Computed values

r2SCAN+rVV10 predicts that Hg₃ReO₆ [P-1] has a mass per unit volume of 8.45 g cm⁻³ and a cohesive energy E_c of 3.73 eV atom⁻¹.
DFT-PBE gives hexagonal antiperovskite Ba₃BiN a ΔH_f of -0.83 eV atom⁻¹.
DFT-r2SCAN gives CsKFe₂S₄ [P2/c] a calculated smallest direct gap of 1.52 eV.
r2SCAN+U predicts that Cd2VO3(PO4) [P21] has a mass per unit volume of 4.59 g cm⁻³ and an E_hull (compound itself excluded from the hull) of 49 meV/atom.